Simulation summary

[PET-OMAD-S (machine-learned potential)] gamma-titanium monohydride (P42/mmc, #131): volume = 9.8 Å³/atom